At the r2SCAN+rVV10 with HSE06 band edges level, the 2D heterostructure HfNI/W0.25Mo0.75S2 (remark: this method failed a lab check: barrier for holes) shows a hole barrier from W0.25Mo0.75S2 into HfNI of -0.902 eV. According to r2SCAN+rVV10 with HSE06 band edges, the 2D heterostructure HfS2/W0.25Mo0.75Se2 (remark: this method failed a lab check: barrier for holes) has a hole barrier from W0.25Mo0.75Se2 into HfS2 of 1.31 eV. According to r2SCAN+rVV10 with HSE06 band edges, Mo0.75W0.25S2 on ZrS2 (remark: this method failed a lab check: barrier for holes) has a hole barrier from ZrS2 into Mo0.75W0.25S2 of -0.785 eV. According to r2SCAN+rVV10 with HSE06 band edges, the 2D heterostructure PtTeSe/SnSe2 (remark: this method failed a lab check: barrier for holes) has a hole barrier from SnSe2 into PtTeSe of -0.880 eV. According to r2SCAN+rVV10 with HSE06 band edges, the 2D heterostructure MgAl2S4/In2Se3-tet (remark: this method failed a lab check: barrier for holes) has a hole barrier from In2Se3-tet into MgAl2S4 of 0.455 eV. At the r2SCAN+rVV10 with HSE06 band edges level, the 2D heterostructure SnS/SnSe2 (remark: unreliable, as it has next to no gap; this method failed a lab check: barrier for holes) shows a hole barrier from SnSe2 into SnS of -0.840 eV. At the r2SCAN+rVV10 with HSE06 band edges level, HfSSe on PtSeS (remark: this method failed a lab check: barrier for holes) shows a hole barrier from PtSeS into HfSSe of -0.492 eV. At the r2SCAN+rVV10 with HSE06 band edges level, PtSe2 on ZrS2 (remark: this method failed a lab check: barrier for holes) shows a hole barrier from ZrS2 into PtSe2 of -1.06 eV. At the r2SCAN+rVV10 with HSE06 band edges level, the 2D heterostructure CaFI/ZrSSe (remark: this method failed a lab check: barrier for holes) shows a hole barrier from ZrSSe into CaFI of 0.708 eV. According to r2SCAN+rVV10 with HSE06 band edges, the 2D heterostructure MoS2/PbFI (remark: this method failed a lab check: barrier for holes) has a hole barrier from PbFI into MoS2 of -0.754 eV. At the r2SCAN+rVV10 with HSE06 band edges level, the 2D heterostructure GaS/SnS2 (remark: this method failed a lab check: barrier for holes) shows a hole barrier from SnS2 into GaS of -0.567 eV. At the r2SCAN+rVV10 with HSE06 band edges level, the 2D heterostructure HfSe2/MoTeSe (remark: this method failed a lab check: barrier for holes) shows a hole barrier from MoTeSe into HfSe2 of 0.0944 eV. According to r2SCAN+rVV10 with HSE06 band edges, the 2D heterostructure arsenene/PtO2 (remark: this method failed a lab check: barrier for holes) has a hole barrier from PtO2 into arsenene of -2.28 eV. According to r2SCAN+rVV10 with HSE06 band edges, the 2D heterostructure WSe2/HfNCl (remark: this method failed a lab check: barrier for holes) has a hole barrier from HfNCl into WSe2 of -2.24 eV. According to r2SCAN+rVV10 with HSE06 band edges, phosphorene on HfS2 (remark: this method failed a lab check: barrier for holes) has a hole barrier from HfS2 into phosphorene of -1.40 eV. According to r2SCAN+rVV10 with HSE06 band edges, the 2D heterostructure CaFI/ZrS2 (remark: this method failed a lab check: barrier for holes) has a hole barrier from ZrS2 into CaFI of 0.0555 eV. At the r2SCAN+rVV10 with HSE06 band edges level, SnSe2 on HfNI (remark: this method failed a lab check: barrier for holes) shows a hole barrier from HfNI into SnSe2 of 1.28 eV. At the r2SCAN+rVV10 with HSE06 band edges level, the 2D heterostructure MgBr2/WSe2 (remark: this method failed a lab check: barrier for holes) shows a hole barrier from WSe2 into MgBr2 of 2.83 eV. According to r2SCAN+rVV10 with HSE06 band edges, the 2D heterostructure W0.25Mo0.75Te2/WTe2 (remark: this method failed a lab check: barrier for holes) has a hole barrier from WTe2 into W0.25Mo0.75Te2 of 0.240 eV. According to r2SCAN+rVV10 with HSE06 band edges, the 2D heterostructure YOI/PtSeS (remark: this method failed a lab check: barrier for holes) has a hole barrier from PtSeS into YOI of 0.170 eV. At the r2SCAN+rVV10 with HSE06 band edges level, the 2D heterostructure PtS2/SnSe2 (remark: this method failed a lab check: barrier for holes) shows a hole barrier from SnSe2 into PtS2 of 0.364 eV. According to r2SCAN+rVV10 with HSE06 band edges, MoS2 on GaSe (remark: this method failed a lab check: barrier for holes) has a hole barrier from GaSe into MoS2 of -0.121 eV. At the r2SCAN+rVV10 with HSE06 band edges level, the 2D heterostructure HfSSe/WTe2 (remark: unreliable, as it has next to no gap; this method failed a lab check: barrier for holes) shows a hole barrier from WTe2 into HfSSe of 1.37 eV. At the r2SCAN+rVV10 with HSE06 band edges level, the 2D heterostructure InOBr/PtSeS (remark: this method failed a lab check: barrier for holes) shows a hole barrier from PtSeS into InOBr of 1.21 eV.